| Compound | Symmetry | Case | Functional | Remark | Result |
|---|---|---|---|---|---|
| TiNiC | P-62m, no. 189 | Si incorporated on the C sublattice (next to 3 Ni and 6 Ti), 1 in 9 | r²SCAN | - | lattice constant a 5.695 Å; lattice constant c 3.221 Å; mean distance from the doped site to its 9 nearest neighbours 2.392 Å; change in volume per atom 4.048 % |
| Zr2Mo2C3 | R3m, no. 160 | - | PET-OMAD-S (machine-learned potential) | without LO-TO splitting | highest zone-center phonon 672 cm⁻¹ |
| La3CuO6(110) slab | P2/m, no. 10 | 6.3 Å film | LDA | - | electron affinity 4.50 eV |
| Mn2CoAl2B2 | Cmmm, no. 65 | Ni incorporated on the Co sublattice, 1 in 5 | r²SCAN | - | density of states within about 0.4 eV of the Fermi level 0.337 states/eV per atom; spin polarisation near the Fermi level 35.21 %; net spin moment of the cell 6.482 μB; largest spin moment on one atom 0.841 μB |
| SnB2O3F2 | P31m, no. 157 | 2D slab, 1 layer | rVV10 | - | cleavage energy 1.25 J/m² |
| Pt5Pd3(110) slab | P4/mmm, no. 123 | 7.8 Å film | r2SCAN+rVV10 | doubtful: it includes the strain energy of another functional's geometry | surface energy 2.33 J/m² |
| HgB2SnO6 | R-3 | neutral B vacancy, 40-atom cell | r²SCAN | - | net spin moment of the cell 3 μB; largest spin moment on one atom 0.836 μB |
| Ti2CrCo | P4/mmm, no. 123 | neutral missing Ti atom, 32-atom cell, from the pure elements | PBEsol | - | formation energy 4.04 eV |
| SnGe2(001) slab | I41/amd, no. 141 | 4.5 Å film, hydrogen-capped | LDA | - | electron affinity 2.57 eV |
| ilmenite-type zinc metagermanate | - | - | PBEsol | - | calculated smallest direct gap 2.534 eV |
| YNi4Ga6 | P-6m2, no. 187 | neutral missing Ni atom (8-fold site), 33-atom cell, from the pure elements | r²SCAN | - | formation energy 1.21 eV |
| TaMoS4 | P-6m2, no. 187 | neutral missing Mo atom, 24-atom cell | rev-vdW-DF2 | - | density of states within about 0.4 eV of the Fermi level 0.691 states/eV per atom |